Y2NbPd9 (space group P4/mmm, No. 123) by r2SCAN meta-GGA → mean Y Bader volume 13.1 Å³, mean Nb Bader volume 12.9 Å³, mean Pd Bader volume 17.6 Å³
La2ZnAl7 (space group P-4m2, No. 115) by r2SCAN meta-GGA → Zn quadrupolar coupling constant CQ (absolute value) 10.3 MHz, highest zero-field quadrupole resonance frequency of the Zn nuclei 3.08 MHz
Y2Pd3PtIn2 (space group P3m1, No. 156) by r2SCAN meta-GGA → C11 171 GPa, C12 102 GPa, C13 83.9 GPa, C33 154 GPa, C44 34.4 GPa, C14 -0.7 GPa
Li3Tb2ErSe6 (space group C2/m, No. 12) by r2SCAN meta-GGA → average electron effective mass 0.44 m0
La3PdO6 (space group R-3, No. 148) by r2SCAN meta-GGA → ratio of bulk to shear moduli (K/G) 2.46, speed of longitudinal sound waves 5.59 km/s, S-wave velocity VS 2.87 km/s, mean sound speed 3.22 km/s, Debye temperature 384 K, minimum lattice thermal conductivity κ_min 1.0 W/(m K)
NaCo2F6 (space group C2/m, No. 12) by r2SCAN+U → Vzz at the Na nucleus 0.24 ×10²¹ V/m², electric field gradient asymmetry η at the sodium nucleus 0.59, Na quadrupolar coupling constant CQ (absolute value) 0.596 MHz, highest zero-field quadrupole resonance frequency of the Na nuclei 0.315 MHz, Vzz at the Co nucleus 10.8 ×10²¹ V/m², electric field gradient asymmetry η at the cobalt nucleus 0.80
Y4Ti3SnO14 (space group R-3m, No. 166) by r2SCAN meta-GGA → Vzz at the Ti nucleus 4.42 ×10²¹ V/m², electric field gradient asymmetry η at the titanium nucleus 0.10, Ti quadrupolar coupling constant CQ (absolute value) 26.4 MHz, highest zero-field quadrupole resonance frequency of the Ti nuclei 5.65 MHz, Vzz at the Sn nucleus 9.43 ×10²¹ V/m², electric field gradient asymmetry η at the tin nucleus 0.00
SrPt2Al2 (space group P4/nmm, No. 129) by r2SCAN meta-GGA → theoretical band gap including spin-orbit coupling 0.00 eV
BaNi2Zn (space group Pmma, No. 51) by r2SCAN meta-GGA → volume 20.2 Å^3/atom
C10H8N2O2S2Sn (space group P-1, No. 2) by r2SCAN+rVV10 → hole effective mass at 2 degrees from the direction perpendicular to the ab plane 2.2 m0, hole mass 2° off the a-axis 7.0 m0, hole effective mass at 2° from the normal to the ac plane 35 m0
MgTi2Ir3 (space group P4/mmm, No. 123) by r2SCAN meta-GGA → C11 361 GPa, C12 99.9 GPa, C13 132 GPa, C33 236 GPa, C44 101 GPa, C66 93.9 GPa
Pd5PtSn2 (space group Pbam, No. 55) by r2SCAN meta-GGA → 450 nm reflectance 63 %, 550 nm reflectance 67 %, 633 nm reflectance 67 %, 650 nm reflectance 66 %
AgInGeS4 (space group I-4) by r2SCAN+rVV10 → in-plane (ab) hole effective mass 2.2 m0, effective mass of holes in the c direction 1.7 m0
Ta3C2 (space group P-3m1, No. 164) by r2SCAN meta-GGA → theoretical band gap including spin-orbit coupling 0.00 eV
La3Al4Si4 (space group Immm, No. 71) by r2SCAN meta-GGA → real part of the relative permittivity at 633 nm -5.3, imaginary part of the relative permittivity at 633 nm 15
LaVF5 (space group C2/c, No. 15) by r2SCAN+U → F 2p orbital occupancy per atom 5.6, fluorine 2p band centre (filled states only, valence band top at zero) -6.45 eV